DFT results

trigonal Nb5WC3N3 (P3m1), neutral N vacancy defect (Vac_N) (site 1 of 3), 48 atoms per supercell / DFT-r2SCAN / electronic density of states near the Fermi level (within about 0.4 eV) 0.352 states/eV per atom
tetragonal CoNi6Sb (P4/mmm), neutral Ni vacancy defect (Vac_Ni) (next to 4 Co and 8 Ni), 32 atoms per supercell / DFT-PBEsol / average displacement of first-nearest-neighbor atoms away from the defect site -0.042 Å / greatest distance moved by any host atom 0.074 Å
Sr2PtH6 (Cmce) / rev-vdW-DF2 / calculated bandgap 1.35 eV
TiMnO4 (P21/c) / PBEsol+DMFT / maximum long-time d-shell magnetic moment in the paramagnetic phase 2.929 μB / max. instantaneous d moment 3.135 μB